Q: What does VASP (PBEsol, Makov-Payne) give for threefold vacancy beside Al in HfO2 at Δμ(O) = −3.9 eV?
A: The relaxation energy for the first trapped electron is 1.03 eV, the effective correlation energy U is 0.276 eV and the E_b is 1.27 eV.